Calculated properties

Calculations on Re/Pt(111) (single adatom) with RPBE (remark: the same calculation in r2SCAN+rVV10 missed its lab check on barriers) yield an Ea for hopping along the fast-diffusion direction of 0.498 eV and an Ea (exchange mechanism, adatom with surface atom) of 0.701 eV.
With r2SCAN+rVV10, we obtain for one adsorbed Ag atom on a (111)-oriented Ir substrate compressed by 1.5% along both in-plane directions (remark: not checked against measurements) an Ea for hopping along the fast-diffusion direction of 0.103 eV.